DFT results

CuPt (110) surface (space group Pmc2_1, #26), 11.4 Å film by r2SCAN+SOC (remark: doubtful: it includes the strain energy of another functional's geometry) -> surface energy 2.00 J/m2
Co6Nb4Ta3 (space group R-3m, #166) by r2SCAN meta-GGA -> formation enthalpy -0.13 eV atom⁻¹